DFT results

Ba1 P1 Rb1 Se4 in P21/m / r²SCAN+rVV10 / valence-band separation Ev1 − Ev2 0.13 eV
C14H18Cl2N2Pd in P-1 / r²SCAN+rVV10 / valence-band separation Ev1 − Ev2 0.22 eV
In1 N1 O1 Zn1 in Pca21 / DFT (r2SCAN) / valence-band separation Ev1 − Ev2 0.00 eV
Ge1 Rb4 Sn1 Zn2 in Amm2 / DFT (r2SCAN) / valence-band separation Ev1 − Ev2 0.58 eV
Ba3 N6 Sr1 Tc2 in P-3m1 / DFT (r2SCAN) / valence-band separation Ev1 − Ev2 0.19 eV
Ge1 Mg1 Se4 Tl2 in I-42m / r²SCAN+rVV10 / valence-band separation Ev1 − Ev2 0.66 eV
Cs1 I6 Sc1 Sn1 in P312 / r²SCAN+rVV10 / valence-band separation Ev1 − Ev2 0.71 eV
C11H13N3O3 in P-1 / r²SCAN+rVV10 / valence-band separation Ev1 − Ev2 0.01 eV
Ac3 Au1 O6 in P2/m / DFT (r2SCAN) / valence-band separation Ev1 − Ev2 0.12 eV
KAc2NpO6(O2) in P2/m / DFT (r2SCAN) / valence-band separation Ev1 − Ev2 0.37 eV
Cl12 N1 Nb1 P2 in C2/c / r²SCAN+rVV10 / valence-band separation Ev1 − Ev2 0.00 eV
Er2 F3 Li1 O8 S2 in Pbcn / DFT (r2SCAN) / valence-band separation Ev1 − Ev2 0.00 eV
Ag2 B1 F1 O2 in Cmcm / DFT (r2SCAN) / valence-band separation Ev1 − Ev2 0.29 eV
KTe3O6F in R-3 / DFT (r2SCAN) / valence-band separation Ev1 − Ev2 0.29 eV
Ac2 Pr1 Rb3 S6 in C2/m / r²SCAN+rVV10 / valence-band separation Ev1 − Ev2 0.00 eV
Be3 Na4 O5 in C2/c / DFT (r2SCAN) / valence-band separation Ev1 − Ev2 0.05 eV